Q: What does r2SCAN give for La₃MgCo intermetallic (space group Pm-3m)?
A: The bare Drude plasma energy is 4.34 eV, the lowest bulk plasmon energy is 10.18 eV, the localized surface plasmon resonance quality factor −ε1/ε2 at 633 nm is 0.16, the solar absorptance of an opaque sample is 38 %, the visible light transmittance of a 10 nm film is 31 % and the average interband contribution to Im(ε) in the 800–2500 nm range is 31.

Q: What does r²SCAN+rVV10 give for C₅H₆BrClN₄ (space group C2/c)?
A: The occupation n_4p per Br atom is 5.0, the occupied Br 4p band center relative to the valence band maximum is -2.99 eV, the occupation n_3p per Cl atom is 5.1 and the occupied Cl 3p band center relative to the valence band maximum is -3.66 eV.

Task: estimate the r2SCAN result for Mg₃PdGa intermetallic (space group Pmmn).
Answer: shear modulus G 29.2 GPa, E-modulus 76.4 GPa, Poisson's ratio (μ) 0.31, density 4.42 g cm⁻³, bulk modulus of elasticity 65.1 GPa and universal elastic anisotropy index 0.60

Q: What does r2SCAN give for Pd2ZnAl2 (space group P4/mbm)?
A: The orbital-resolved DOS at EF for Pd 4d (eV⁻¹ per Pd atom) is 0.096, the orbital-resolved DOS at EF for Zn 3d (eV⁻¹ per Zn atom) is 0.004 and the orbital-resolved DOS at EF for Al 3p (eV⁻¹ per Al atom) is 0.21.

Task: estimate the r2SCAN result for La₇Ir₂Te₂ (lanthanum iridium telluride) (space group Imm2).
Answer: average La Bader charge 1.08 e, average Ir Bader charge -2.37 e and average Te Bader charge -1.42 e

Q: What does r2SCAN give for BaZnGe (barium zinc germanide) (space group P-6m2)?
A: The Drude plasma energy ħΩ_p is 1.22 eV, the Fermi-surface rms average of vF is 2.43 ×10⁵ m/s, the λ × ρ0 is 122 ×10⁻¹⁶ Ω m², the lowest plasma frequency ωp is 0.67 eV, the highest plasma frequency ωp in any direction is 1.41 eV and the ρλ product along the best axis is 100 ×10⁻¹⁶ Ω m².

Task: estimate the r2SCAN result for MoMnRhGe (molybdenum manganese rhodium germanide) (space group F-43m).
Answer: orbital-resolved DOS at EF for Mo 4d (eV⁻¹ per Mo atom) 0.84, orbital-resolved DOS at EF for Mn 3d (eV⁻¹ per Mn atom) 0.14, orbital-resolved DOS at EF for Rh 4d (eV⁻¹ per Rh atom) 0.53, orbital-resolved DOS at EF for Ge 4s (eV⁻¹ per Ge atom) 0.017 and orbital-resolved DOS at EF for Ge 4p (eV⁻¹ per Ge atom) 0.11

Q: What does r2SCAN give for Ca₆BiO₈ (calcium bismuth oxide) (space group Fm-3m)?
A: The total spin moment M_spin with spin–orbit coupling (SOC) is 0.57 μB per formula unit.

Task: estimate the r²SCAN+U+rVV10 result for Tl₃Mn₂Br₈ (thallium manganese bromide) (space group C2/m).
Answer: calculated band gap in the semiconducting spin channel 3.99 eV

Task: estimate the r2SCAN result for GdAgS2 (space group P41212).
Answer: bulk modulus B 53 GPa

Q: What does r²SCAN+rVV10 give for antimony(III) azide (space group P-1)?
A: The conduction-band effective mass is 1.50 m_e.

Q: What does r2SCAN give for Sc₂HfGa intermetallic (space group P4/mmm)?
A: The L* (CIELAB colour) is 76, the CIELAB a* (+ red, − green) is 2, the b* value is 4 and the C* value in CIELAB color space is 4.

Task: estimate the HSE06 result for CrSb₂F₁₂ (space group P-1).
Answer: calculated band gap 2.7 eV

Task: estimate the HSE06 result for Ba₂AgNi₃F₁₂ (barium silver nickel fluoride) (space group C2/m).
Answer: calculated smallest direct band-gap energy Eg,dir 1.94 eV

Task: estimate the r2SCAN result for LiGdS2 (space group R-3m).
Answer: electron eff. mass (ab plane) 0.55 m_e and electron effective mass along c 0.61 m_e

Q: What does r2SCAN give for ScCrZn₄ intermetallic (space group F-43m)?
A: The smallest zinc–zinc separation d_min is 2.52 Å, the nearest-neighbour Cr–Zn distance is 2.97 Å and the nearest-neighbour Sc–Zn distance is 2.97 Å.